Calculated properties

DD-r²SCAN predicts that a substitutional In dopant adjacent to a substitutional Pt dopant in Si-I (global-minimum configuration found for each charge state) has a relaxation volume (charge +1, Fermi level at the valence band top) of 10.1 Å³, a relaxation volume (charge +1, Fermi level at the conduction band bottom) of 7.4 Å³, a slope of the formation energy with tensile biaxial strain in the (001) plane (charge +1, Fermi level at the valence band top) of -79 meV/%, a slope of the formation energy with tensile strain under uniaxial stress along [110] (charge +1, Fermi level at the valence band top, minimum over orientations) of -45 meV/% and a slope of the formation energy with tensile strain under uniaxial stress along [110] (charge +1, Fermi level at the valence band top, maximum over orientations) of -29 meV/%. HSE predicts that a substitutional Al dopant adjacent to interstitial H in cubic diamond (C) (total magnetic moment 0 μB for q = 0 and 1 μB for q = -1) (remark: the pair isn't bound at some charges; one vibration describes it poorly; from an extrapolated curve; such values missed their lab check) has a Huang Rhys factor (charge -1, from the geometry of charge 0) of 25. HSE06-D3(BJ)//r²SCAN+rVV10 predicts that the etch step (*O)2SiF2 + Cl(g) → (*O)SiClF2 + *O• (Cl• breaking the Si-O back bond, from the Si side; once the site has reacted with 1 HF) on non-crystalline SiO2 with 4.1 F atoms per square nanometre (site with one Si atom initially bonded to two F (1.56, 1.57 Å) and two O (1.60, 1.60 Å), 1.45 nm² surface cell) (remark: this method missed its lab check on barriers; one patch of a glass that a learned potential made; one site of one small amorphous model; semilocal DFT tends to lower or remove radicals' barriers; the surface is metastable, as it has a lower form) has an activation barrier (from the adsorbed state) of 1.41 eV and an overall barrier (largest rise from any state to a later one) of 1.41 eV. r²SCAN-D4//ωB97X-D3(BJ) predicts that the WOF4·HN(CH3)2 reactant complex preceding gas-phase protolysis to WO(N(CH3)2)F3 + HF (multiplicity = 1) (remark: not checked against measurements) has an enthalpy at 298 K relative to the separated reactants of -118.3 kJ/mol. binary-encounter-Bethe (BEB) theory on G0W0 levels//ωB97X-D3(BJ) predicts that gaseous HfCp2F2 (name: bis(cyclopentadienyl)difluorohafnium) (remark: not checked against measurements) has a total electron-impact ionization cross section at 70 eV of 29.3 Å², a total electron-impact ionization cross section at 100 eV of 28.9 Å², a total electron-impact ionization cross section at 200 eV of 23.5 Å², a total electron-impact ionization cross section at 500 eV of 14.1 Å² and a total electron-impact ionization cross section at 1000 eV of 8.61 Å². r²SCAN on r²SCAN+rVV10 geometries gives a C atom (bonded to 3 C and Ir) of intact adsorbed (1,5-cyclooctadiene)(ethylcyclopentadienyl)iridium on (111) surface of iridium with 25% of its fcc hollows occupied by oxygen in a 2×2 superstructure (θ = 0.98 nm⁻²) a Bader charge of C (ground state) of -0.08 e, a Bader charge of C (with the core hole, counting its charge) of -1.21 e and an adsorbate's gain of Bader electrons with the core hole (which overstates the charge transfer) of 0.64. PBEsol ΔSCF on r²SCAN+rVV10 geometries gives a Hf atom (in C4H12HfN2; bonded to 2 N, and to 3 O of the surface) of the adsorbed product of the step Hf(NMe2)3* → Hf(NMe2)2* + NMe2* (earlier: Hf(NMe2)4 dissociates at its bond to NMe2) on pristine (-111) facet of m-HfO2 (θ = 0.76 nm⁻²) (remark: its lab check passed, but had no case like this; its calibration, in a metal, may not carry over; the product may have lower forms; less sure for a transition metal in a compound) a core-level Hf 4f7/2 binding energy (from the vacuum level of the adsorbate-free surface, calibrated to one measured line) of 20.54 eV. PBEsol on HSE06 geometries predicts that Nb on Ga's site in zinc-blende GaP (F-43m) (charge +1, spin 1/2, about D2d symmetry) has a net spin on all the Ga atoms of 0.15 electrons, a net spin on all the Nb atoms of 0.72 electrons and a net spin on all the P atoms of 0.13 electrons.